Calculated properties

Al3Sc in Pm-3m, Cr migration by the vacancy mechanism, on Al's site, paired with a vacancy of Al, rich limits set by the pure elements or spontaneous vacancies, ignoring other compounds by RPBE on r2SCAN geometries (remark: the same calculation in r2SCAN missed its lab check; diffusion in real samples may be far faster) -> activation energy for diffusion including vacancy formation in the aluminum-rich limit 2.53 eV, activation energy for diffusion including vacancy formation in the scandium-rich limit 1.95 eV
gaseous PH2, name: phosphorus dihydride by ωB97M-V//ωB97X-D3(BJ) (remark: not checked against measurements) -> vertical ionization potential 9.68 eV, AIE 9.68 eV, vertical electron affinity 1.21 eV, adiabatic electron affinity (EA_a) 1.23 eV, vertical detachment energy of the anion 1.22 eV
dissociative electron capture by In(NH₂)₂ in the gas phase giving In(NH₂) + NH₂⁻ by ωB97M-V//ωB97X-D3(BJ) (remark: not checked against measurements) -> thermochemical onset at 0 K 0.54 eV
reaction MoO(NH3)(OH)* → MoO2(NH3)* + H* on β-Mo2N(001) by non-spin-polarized r2SCAN+rVV10//rev-vdW-DF2 (remark: the same calculation in rev-vdW-DF2 missed its lab check; these minima needn't be the lowest) -> intrinsic forward barrier from the minimum immediately before the transition state 0.858 eV, reverse activation barrier from the local minimum immediately after the transition state 1.420 eV
bare Cu2O(111), ordered monolayer of the carboxylic acid C13H26O2 (R-COOH → RCOO* + H*, R = dodecyl, H* on a surface anion), 3.23 molecules per nm², 1 per cell by rev-vdW-DF2 (remark: this kind of calculation missed its lab check; such changes were mostly too negative; a non-stoichiometric surface may be more stable; protons moved, so the layer isn't quite the equation's product; includes a rearrangement of the surface) -> work function change upon coating (vacuum level shift, no band bending) -1.15 eV
single Mg adatom on bare α-quartz SiO2(0001), closed by siloxane bridges by PBEsol (remark: the same calculation in r2SCAN+rVV10 missed its lab check on barriers) -> minimum activation energy for surface diffusion by hopping 0.005 eV
solid Ga(hfac)(Me)2, molecular crystal (hypothetical), prototype: In analogue, space group: I41/a, f.u. per primitive cell: 8, disorder: approximated by an ordered model by rev-vdW-DF2 -> average Ga–O bond length 2.051 Å, average Ga–C bond length 1.949 Å, shortest intermolecular d(F···F) 2.75 Å, smallest intermolecular F–H separation 2.51 Å, smallest intermolecular F–C separation 3.17 Å, smallest intermolecular Ga–F separation 3.23 Å
gas-phase dissociative ionization e⁻ + Y(EtCp)3 → Y(EtCp)2⁺ (rearranged) + EtCp + 2 e⁻ by B2GP-PLYP-D3(BJ)//ωB97X-D3(BJ) (remark: not checked against measurements) -> thermochemical onset at 0 K 8.43 eV